Simulation summary

When AsB3N2 in P3m1, no. 156 (at 6 GPa) is calculated with TASK, the density of states within about 0.2 eV of the Fermi energy is 0.068 states/eV per atom.